| Formula | Theory | Remark | Base-10 logarithm of the reaction rate constant in s⁻¹ at 300 °C in N<sub>2</sub> at 100 Pa |
|---|---|---|---|
| the gas-phase reaction SiI3OCH3 → SiIOCH3 + I2 | transition-state theory on ωB97M(2)//PBE0-D3(BJ) with Lindemann falloff | the same calculation in ωB97M-V missed its lab check on main-group rates; the program warned about an electronic state | -14.8 |